Computed values

1. rearranged form of bare monoclinic HfO2(001), then modified (added HCl: 2.8 per nm²), recoil ejection of HfCl from the surface, kick along the outward normal to the group HfCl as a whole, which has 5 Hf-O bonds to the surface and whose Hf lies 2.05 Å below the highest atom, 1.06 nm² cell at 0 K: r²SCAN (remark: not checked against measurements) frozen-atom removal energy (to take neutral HfCl far away with every atom frozen) 19.72 eV